First-principles data

[r2SCAN+rVV10] amorphous TiO2 with 4.1 OH/nm², reaction O-H* + Ru(EtCp)2 → O-Ru(EtCp)* + EtCpH (Ru(EtCp)2 = bis(ethylcyclopentadienyl)ruthenium), surface cell area 1.46 nm² (remark: one patch of a glass that a learned potential made): length of the Ru-O bond created by the reaction, measured in the product = 2.05 Å